DFT results

Within rVV10, In2Ga2S3Se (Cm) (+3% biaxial strain in the (100) plane, other dimensions held) is found to have a strain energy of 13.41 meV atom⁻¹ and an average in-plane stress (σ_xx + σ_yy)/2 (tensile > 0) of 2.597 GPa.
GeSi2 (I41/amd, No. 141) (+2.4% biaxial strain in the (001) plane) was studied in Tersoff (force field), where its strain energy equals 10.75 meV atom⁻¹ and its average in-plane stress (σ_xx + σ_yy)/2 (tensile > 0) equals 3.368 GPa.
BaB2PbO6 (R-3) (+2% biaxial strain in the (10-10) plane) was studied in MACE-MPA-0 (machine-learned potential), where its strain energy equals 4.338 meV atom⁻¹ and its average in-plane stress (σ_xx + σ_yy)/2 (tensile > 0) equals 2.397 GPa.
Sb2Se2Te (R-3m, No. 166) (-2% uniaxial strain along [11-20]) was studied in r2SCAN+D3(BJ), where its strain energy equals 2.373 meV atom⁻¹ and its tension-positive uniaxial stress equals -1.330 GPa.
Within optB88-vdW, BeLiVO4 (I-4) (+2.25% biaxial strain in the (100) plane) is found to have a strain energy of 3.465 meV atom⁻¹ and an average in-plane stress (σ_xx + σ_yy)/2 (tensile > 0) of 2.639 GPa.
ordered In0.5Ga0.5S (Pmn21, No. 31) (-0.8% uniaxial strain along [010]) was studied in PET-OMat-S (machine-learned potential) (remark: doubtful: it relaxed to a cell whose proportions differ from the given one's by over 8%), where its strain energy equals 0.232 meV atom⁻¹ and its tension-positive uniaxial stress equals -0.324 GPa.
Within r2SCAN+D3(BJ), RbNaZnS2 (C2/c, No. 15) (+1.8% shear strain between [010] and [100]) is found to have a strain energy of 0.381 meV atom⁻¹ and a shear component of the stress tensor of 0.275 GPa.
Ca3CdO4 (Pmmm) (-1.5% biaxial strain in the (001) plane) was studied in r2SCAN+D3(BJ)-ATM, where its strain energy equals 4.897 meV atom⁻¹ and its average in-plane stress (σ_xx + σ_yy)/2 (tensile > 0) equals -3.960 GPa.
Within PET-MAD-S 1.6 (machine-learned potential), FeSi-type RuSi (P213) (+0.5% uniaxial strain along [110]) is found to have a strain energy of 0.111 meV atom⁻¹ and a tension-positive uniaxial stress of 0.818 GPa.
InSbS4 (P2/m, No. 10) (-1% uniaxial strain along [010]) was studied in r2SCAN+D3(BJ), where its strain energy equals 0.850 meV atom⁻¹ and its tension-positive uniaxial stress equals -1.198 GPa.
Within DFT (r2SCAN), RbKLi2Se2 (P4mm) (+1.5% biaxial strain in the (110) plane) is found to have a strain energy of 1.926 meV atom⁻¹ and an average in-plane stress (σ_xx + σ_yy)/2 (tensile > 0) of 0.773 GPa.
NaInSe2 (P-3m1, No. 164) (-1% biaxial strain in the (0001) plane) was studied in DFT (PBEsol), where its strain energy equals 1.653 meV atom⁻¹ and its average in-plane stress (σ_xx + σ_yy)/2 (tensile > 0) equals -1.125 GPa.
cubic CdS (F-43m, No. 216) (+3% biaxial strain in the (111) plane, other dimensions held) was studied in DFT (r2SCAN), where its strain energy equals 17.40 meV atom⁻¹ and its average in-plane stress (σ_xx + σ_yy)/2 (tensile > 0) equals 3.707 GPa.
wurtzite CdTe (P63mc) (+1% uniaxial strain along [0001]) was studied in bond-order (force field), where its strain energy equals 0.533 meV atom⁻¹ and its tension-positive uniaxial stress equals 0.504 GPa.
TiSi4C5 (I-4, No. 82) (+1.2% biaxial strain in the (001) plane) was studied in DFT (PBEsol), where its strain energy equals 3.035 meV atom⁻¹ and its average in-plane stress (σ_xx + σ_yy)/2 (tensile > 0) equals 3.689 GPa.
NaSbSe2 (R-3m, No. 166) (+1.5% biaxial strain in the (11-20) plane, other dimensions held) was studied in DFT (r2SCAN), where its strain energy equals 3.272 meV atom⁻¹ and its average in-plane stress (σ_xx + σ_yy)/2 (tensile > 0) equals 1.302 GPa.
Within PET-OMAD-S+D3(BJ) (machine-learned potential), Sr3Ti2ZrO9 (P-3m1) (+1.2% biaxial strain in the (0001) plane) is found to have a strain energy of 3.541 meV atom⁻¹ and an average in-plane stress (σ_xx + σ_yy)/2 (tensile > 0) of 3.821 GPa.
PtNi5 (P-6m2, No. 187) (+1.5% biaxial strain in the (0001) plane) was studied in PET-OMat-S (machine-learned potential), where its strain energy equals 6.191 meV atom⁻¹ and its average in-plane stress (σ_xx + σ_yy)/2 (tensile > 0) equals 5.371 GPa.
Within DFT (PBEsol), Y2ScInN4 (Cmmm) (+2.4% biaxial strain in the (001) plane) is found to have a strain energy of 17.42 meV atom⁻¹ and an average in-plane stress (σ_xx + σ_yy)/2 (tensile > 0) of 8.530 GPa.
Co2AlSi2 (P-3m1, No. 164) (+1% biaxial strain in the (0001) plane) was studied in PET-OMat-S (machine-learned potential), where its strain energy equals 2.436 meV atom⁻¹ and its average in-plane stress (σ_xx + σ_yy)/2 (tensile > 0) equals 3.080 GPa.
ordered Mg0.5Zn0.5S (P3m1, No. 156) (+2% uniaxial strain along [1-100]) was studied in PBEsol+U, where its strain energy equals 1.656 meV atom⁻¹ and its tension-positive uniaxial stress equals 1.376 GPa.
Zn2STe (P3m1) (-1.2% biaxial strain in the (11-20) plane) was studied in PET-OMat-S (machine-learned potential), where its strain energy equals 2.247 meV atom⁻¹ and its average in-plane stress (σ_xx + σ_yy)/2 (tensile > 0) equals -1.191 GPa.
Within SevenNet-0 (machine-learned potential), chalcopyrite AgInS2 (+2% uniaxial strain along [100], other dimensions held) is found to have a strain energy of 1.860 meV atom⁻¹ and a tension-positive uniaxial stress of 1.156 GPa.
BeSe (P4/nmm, No. 129) (-1% uniaxial strain along [100]) was studied in PET-OMAD-S+D3(BJ) (machine-learned potential), where its strain energy equals 0.720 meV atom⁻¹ and its tension-positive uniaxial stress equals -1.380 GPa.
ScGaAlN3 (P3m1, No. 156) (+0.75% biaxial strain in the (0001) plane) was studied in vdW-DF-C09, where its strain energy equals 1.858 meV atom⁻¹ and its average in-plane stress (σ_xx + σ_yy)/2 (tensile > 0) equals 4.003 GPa.
Within PET-OMAD-S (machine-learned potential), TaMo5 (Cmmm, No. 65) (+2% biaxial strain in the (001) plane) is found to have a strain energy of 12.70 meV atom⁻¹ and an average in-plane stress (σ_xx + σ_yy)/2 (tensile > 0) of 6.364 GPa.
KB3S5 (P1, No. 1) (+2.4% uniaxial strain along [010]) was studied in DFT (PBEsol), where its strain energy equals 4.386 meV atom⁻¹ and its tension-positive uniaxial stress equals 2.881 GPa.
ordered ZnS0.5Se0.5 (P-4m2, No. 115) (+0.8% biaxial strain in the (001) plane) was studied in Stillinger-Weber (force field), where its strain energy equals 0.862 meV atom⁻¹ and its average in-plane stress (σ_xx + σ_yy)/2 (tensile > 0) equals 0.802 GPa.
Sr2AgAuO4 (C2/m, No. 12) (-0.5% biaxial strain in the (100) plane) was studied in PBEsol+D3(BJ), where its strain energy equals 0.407 meV atom⁻¹ and its average in-plane stress (σ_xx + σ_yy)/2 (tensile > 0) equals -0.641 GPa.
Within DFT (r2SCAN), Cs3F2Br (P-3m1, No. 164) (-4.5% biaxial strain in the (10-10) plane) is found to have a strain energy of 12.13 meV atom⁻¹ and an average in-plane stress (σ_xx + σ_yy)/2 (tensile > 0) of -1.352 GPa.
Al3P2As (I-4m2, No. 119) (+1.5% biaxial strain in the (001) plane) was studied in GFN1-xTB (tight binding), where its strain energy equals 2.758 meV atom⁻¹ and its average in-plane stress (σ_xx + σ_yy)/2 (tensile > 0) equals 1.338 GPa.
LiBiS2 (R-3m) (-1.5% biaxial strain in the (0001) plane) was studied in DFT (r2SCAN), where its strain energy equals 3.830 meV atom⁻¹ and its average in-plane stress (σ_xx + σ_yy)/2 (tensile > 0) equals -1.802 GPa.